Computed values

Q: What does HSE06 give for orthorhombic SnAl<sub>2</sub>O<sub>4</sub> (No. 40)?
A: The computed maximum bandgap in the neighbourhood of the Fermi energy is 4.668 eV and the computed gap between the highest occupied and lowest unoccupied levels is 4.668 eV.

Q: What does r2SCAN+D3(BJ) give for tetragonal ordered Ga<sub>2</sub>Si<sub>0.5</sub>Ge<sub>0.5</sub>Se (No. 82)?
A: The computed bandgap is 1.25 eV.

Q: What does MS0 give for a substitutional ruthenium impurity at the cobalt site in cubic Mn<sub>3</sub>Co (No. 221) (1 in 8) (remark: doubtful: it includes the strain energy of another functional's geometry)?
A: The ΔE<sub>sub</sub> is 0.47 eV.

Task: estimate the r2SCAN+rVV10 result for a substitutional nitrogen impurity at the oxygen site in tetragonal Fr<sub>2</sub>NiO<sub>2</sub> (No. 139) (1 in 10).
Answer: net μ<sub>spin</sub> per cell 9 μB and largest local magnetic moment (spin contribution) 1.308 μB

Task: estimate the r2SCAN+SOC result for cubic TiPdZn<sub>2</sub> (No. 216).
Answer: density of electronic states g(E) within roughly 0.4 eV on either side of the Fermi level 0.459 states/eV per atom

Q: What does r2SCAN give for rhombohedral Mg<sub>2</sub>PbMnO<sub>6</sub> (No. 146)?
A: The computed maximum bandgap in the neighbourhood of the Fermi energy is 1.811 eV and the computed gap between the highest occupied and lowest unoccupied levels is 1.811 eV.

Q: What does PBEsol give for monoclinic Pt<sub>5</sub>Ge<sub>2</sub> (No. 15)?
A: The lowest optical-branch frequency at the BZ center (negative for an imaginary mode) is 51.77 cm^-1.

Task: estimate the r2SCAN result for tetragonal NaAgC<sub>2</sub> (No. 123).
Answer: formation energy per atom 0.30 eV per atom